Within RPBE//rev-vdW-DF2, the reaction Ru(Me-amd)2(CO)2* → Ru(Me-amd)2(CO)* + CO* on Ru/Si-terminated CsCl-type RuSi(110) (Me-amd: N,N'-dimethylacetamidinate) (remark: the barrier may be too low, as DFT didn't follow the whole path; the reactant is unbound in this method, so this means little) is found to have an activation barrier from the adsorbed reactant of 0.07 eV.

the reaction W((CH3)3CN)2(N(CH3)2)2* → W((CH3)3CN)2(N(CH3)2)* + N(CH3)2* on Si-terminated tetragonal WSi2(112) was studied in RPBE//rev-vdW-DF2 (remark: the saddle has no imaginary mode on a rigid slab; the surface itself rearranges; the barrier may be too low, as DFT didn't follow the whole path), where its activation barrier from the adsorbed reactant equals 0.21 eV and its energy of the transition state relative to the gas-phase reactant equals 0.18 eV.

the dissociation of adsorbed Me-amd into CH$_{3}$NC(CH$_{3}$)NCH$_{2}$* and H* on Al/Ru-terminated RuAl(110) (Me-amd: N,N'-dimethylacetamidinate) was studied in r2SCAN+rVV10//rev-vdW-DF2 (remark: the same calculation in rev-vdW-DF2 missed its lab check; the slab's lower magnetic state isn't used), where its activation barrier from the adsorbed reactant equals 0.38 eV.

the reaction SiH$_{2}$Cl$_{2}$* → SiH$_{2}$Cl* + Cl* on Si-terminated IrSi(011) (axes b < a < c) precovered with 7.6 Si per nm² (cell cross-section 1.57 nm^2) was studied in optB88-vdW//rev-vdW-DF2 (remark: the same calculation in rev-vdW-DF2 missed its lab check on clean surfaces' barriers), where its activation barrier from the adsorbed reactant equals 0.51 eV and its energy of the transition state relative to the gas-phase reactant equals 0.00 eV.

the dissociation of adsorbed CH$_{3}$CH$_{2}$I into adsorbed C$_{2}$H$_{5}$ and I on CH$_{3}$-precovered Ru(0001) (5.9 CH$_{3}$ per nm²) (cell cross-section 1.02 nm^2) was studied in r2SCAN+rVV10//rev-vdW-DF2 (remark: the same calculation in rev-vdW-DF2 missed its lab check on clean surfaces' barriers), where its activation barrier from the adsorbed reactant equals 0.02 eV, its reverse activation barrier from the separately adsorbed products equals 1.77 eV and its energy of the transition state less that on the clean surface, both relative to the gas equals 0.64 eV.

Within optB88-vdW//rev-vdW-DF2, the conversion of adsorbed Cu(acac)2 into adsorbed Cu(acac) plus adsorbed acac on Al-terminated θ-CuAl$_{2}$(001) covered beforehand with 5.5 C$_{2}$H$_{5}$ per nm² (1.83 nm² cell, acac: acetylacetonate) (remark: the same calculation in rev-vdW-DF2 missed its lab check on clean surfaces' barriers; the surface itself rearranges; the layer rearranges into a higher form than its reference, and a lower one may exist; an adsorbed state may be short-lived; it may split as it lands) is found to have an activation barrier from the adsorbed reactant of 0.00 eV.

the reaction CH3CH2CH3* → CH3CH2CH2* + H* on Rh(100) was studied in rev-vdW-DF2 (remark: this method missed its lab check), where its activation barrier from the adsorbed reactant equals 0.45 eV and its energy of the transition state relative to the gas-phase reactant equals 0.02 eV.

the reaction Ti(CH3)2Cp2* → Ti(CH3)2(Cp)* + (Cp)* on Si-terminated C54-TiSi2(111) precovered with 3.9 N(CH3)2 per nm² (cell cross-section 1.82 nm^2) was studied in rev-vdW-DF2 (remark: this method missed its lab check on clean surfaces' barriers; the search may have missed a lower arrangement of the layer; a lower path may have been missed; only an estimate, as no saddle converged), where its activation barrier from the adsorbed reactant equals 3.06 eV and its energy of the transition state relative to the gas-phase reactant equals 2.50 eV.